Calculated properties

1. (010)-oriented LaBa$_{2}$TaO$_{6}$ surface (space group C2/m), film thickness 9.1 Å: PW91 VBM depth below vacuum 4.84 eV